r²SCAN predicts that Al1 As3 Ga1 In2 P1 (space group Cm) (+2% equibiaxial strain in (001)) has a calculated smallest direct gap of 0.806 eV.

vdW-DF gives Cu2 S3 Si1 (space group Cmc21) a min. optical phonon freq. at Γ (imag. as negative) of 60.48 cm^-1.

PBEsol predicts that Al4P2AsSb (space group P3m1) has a min. optical phonon freq. at Γ (imag. as negative) of 46.05 cm^-1, a lattice thermal conductivity (κ_xx + κ_yy + κ_zz)/3 at 300 K of 25.46 W m-1 K-1, a lattice thermal conductivity κ_⊥ (normal to c) at 300 K of 30.52 W m-1 K-1 and an isotropic average of the lattice thermal conductivity tensor at 300 K in the absence of isotopic disorder of 25.64 W m-1 K-1.

r²SCAN gives Hg5 Se2 Te4 Zn1 (space group Cm) (under 2 GPa) a lattice parameter along the a axis of 14.77 Å, a length of lattice vector b of 4.428 Å, a c-axis lattice parameter of 12.54 Å, a ρ of 7.778 g/cm³, a mean NN distance of 2.655 Å and a mean Zn-site bond distance (CN = 4) of 2.581 Å.